Calculated properties

| Formula | Symmetry | Case | Theory | Remark | Result |
|---|---|---|---|---|---|
| Rh2CoIn | I4/mmm | - | vdW-DF2 | - | E_f 0.0 eV/atom |
| Mg4CoPd2Ag | R-3m | - | WC | not the ground state | atomic volume 16 Å^3/atom |
| TiCo4Ir | F-43m | - | DFT (r2SCAN) | doubtful | compression modulus 226 GPa |
| Fe3Pd3Pt2 | Pmmm | - | DFT (PBEsol) | - | net magnetic moment μ 1.3 μB/atom |
| PuIn3 | Pm-3m | - | DFT (r2SCAN) | not the ground state; doubtful | aggregate compressional wave velocity V_P 3.232 km s⁻¹; speed of sound (shear waves, polycrystal) 1.913 km s⁻¹; elastic Debye temperature θ_D 215.0 K |
| Zr4Pd5In | P4/mmm | +1% uniaxial strain along [110] | DFT (PBEsol) | - | atomic volume 18 Å^3/atom |
| Cr4AgHgSe8 | F-43m | tetrahedral magnetic structure | WC | - | net magnetic moment μ 0.0 μB/atom |
| Ga2Te5 | I4/m | +3.38% shear deformation between [001] and [100] | PET-OMat-S (machine-learned potential) | - | E(ε) − E(0) 1.846 meV per atom; shearing stress 0.409 GPa |
| TiCr2RuC2 | P63/mmc | - | PBEsol+DMFT | - | calculated band gap E_g 0.0 eV |
| CdZn3GeO6 | R3m | - | SevenNet-l3i5 (machine-learned potential) | - | lowest q = 0 optical phonon frequency ν_opt (minus sign if imaginary) 40.51 cm-1 |
| C12H10Cl2ZnN2O4 | P-1 | uniaxial [100] strain of +1.5% | rVV10 | - | E(ε) − E(0) 0.184 meV per atom; σ_uniaxial (tensile > 0) 0.357 GPa |
| WNi7 | P-6m2 | - | hybrid DFT (HSE06) | doubtful: a missing or small moment may come from starting with too little spin, or none | polycrystalline shear modulus in the Voigt-Reuss-Hill approximation 86.44 GPa; modulus of elasticity (Hill average) 231.5 GPa; stiffness matrix element C11 372.2 GPa; stiffness matrix element C12 191.8 GPa; stiffness matrix element C13 151.6 GPa; stiffness matrix element C33 425.2 GPa |
| Pd7Ni3 | C2/m | - | EAM (force field) | - | atomic volume 14 Å^3/atom |
| Ta3Nb3In2 | I4mm | - | r2SCAN+SOC | - | calculated band gap E_g 0.0 eV |
| Al6N3P2As | Pmm2 | under an applied pressure of 8 GPa | DFT (r2SCAN) | - | a-axis lattice constant 3.062 Å; length of lattice vector b 4.648 Å; length of lattice vector c 9.899 Å; mass density 4.016 g/cc; average nearest-neighbour interatomic distance 2.115 Å; smallest first-neighbour distance of aluminum 1.952 Å |
| Ba2Sc2O5 | P4/mmm | - | DFT (PBEsol) | doubtful | reciprocal of the direction-averaged inverse hole effective mass 1.146 m₀ |
| CdAc2O4 | I4/mmm | - | sX-LDA | - | calculated band gap E_g 1.8 eV |
| Ta2PdS6 | C2/m | - | vdW-DF-C09 | - | density of states within about 0.2 eV of the Fermi energy 0.144 states/eV per atom |
| Pb2ZnO2Cl2 | C2/m | on the lattice of Sn2ZnO2Cl2 | hybrid DFT (HSE06) | - | calculated E_g^dir 3.826 eV |
| Sr2CuZn2Sb3 | P63/mmc | - | HSE12 | - | calculated band gap E_g 0.3 eV |
| MnGa4 | Im-3m | +3% shear deformation between [110] and [001] | HISS | not the ground state | net magnetic moment μ 0.5 μB/atom |
| Bi2Sb4SeTe8 | Cm | (001) plane strained biaxially by +3.6% | r2SCAN+D3(BJ) | - | calculated E_g^dir 0.267 eV |
| Ti8Ni3Ag | P4/mmm | - | HSE12s | - | density of states within about 0.4 eV of the Fermi energy 0.572 states/eV per atom |
| Ti2Pt3 | Cmcm | - | SOGGA | - | atomic volume 15 Å^3/atom |